compound, space group, case, method, result
Nb3N, Pnma, (011) surface, LDA, specific surface energy 3.02 J m-2
Ge7WF32, "R3m, #160", -, HSE06, computed Eg 1.94 eV
GdMnB4 (gadolinium manganese boride), "Pbam, #55", (110)-oriented surface, r2SCAN, specific surface energy 2.76 J m-2
Ba6Ir, Pnma, -, r2SCAN, V/N 58.6 Å^3/atom